Sc2NiPd in Fm-3m by r2SCAN → free-carrier plasma energy without interband screening 6.53 eV, position of the lowest plasmon resonance 11.54 eV, localised surface plasmon Q factor (−ε_1/ε_2) for 633 nm light 0.37, total solar absorptance of an opaque surface 39 %, visible light transmittance of a 10 nm film 49 %, ⟨ε_2^inter⟩ (800–2500 nm) 9.7
Al2 Fe5 in R-3m, No. 166 by r2SCAN → Al local moment -0.10 Bohr magnetons
C12H15Br3 in P-1, No. 2 by r2SCAN+rVV10 → mean Bader effective charge Q_B of C -0.02 e, mean Bader effective charge Q_B of H 0.05 e, mean Bader effective charge Q_B of Br -0.19 e
Ca2YSc in P4mm by r2SCAN → real part of the dielectric function at 633 nm -9.8, imaginary part of the dielectric constant at a wavelength of 633 nm 11
Ba1 Ca1 O6 Sn2 in Pmc2_1, No. 26, Mössbauer signal from 119Sn nuclei by r2SCAN → Sn isomer shift relative to CaSnO3 or SnO2 0.08 mm/s, Mössbauer quadrupole splitting of tin -0.10 mm/s, tin electric field gradient (V_zz) 1.16 ×10²¹ V/m², asymmetry parameter η of the Sn EFG tensor 0.32
Al2 In1 Pd9 in P4/mmm, No. 123 by r2SCAN → mean atomic volume 15.0 Å3/atom
O4 Pr2 Pt1 in Cmce, No. 64 by r2SCAN → mean atomic volume 15.0 Å3/atom
Mn2 O13 P4 in C2/c, No. 15 by r2SCAN+U+rVV10 → mean Bader effective charge Q_B of Mn 1.97 e, mean Bader effective charge Q_B of P 3.90 e, mean Bader effective charge Q_B of O -1.50 e
Mn3 P2 Sc1 in C2/m, No. 12 by r2SCAN → average QTAIM atomic volume of Sc 10.9 Å3, average QTAIM atomic volume of Mn 11.6 Å3, average QTAIM atomic volume of P 18.3 Å3
Mg1 Mn2 S4 in P2/m, No. 10 by r2SCAN shifted to the HSE06 gap → principal index of refraction at λ = 589 nm with vibration direction 42° from c 3.00, b-axis refractive index at 589 nm 3.70, n (λ = 589 nm, E at 44° to a) 3.96
cubic perovskite AgZnF3 by HSE06 → calculated band gap E_g 3.82 eV
Bi1 Br5 Cu1 K1 in C2/c, No. 15 by r2SCAN+rVV10 → formation energy per atom -0.97 eV/atom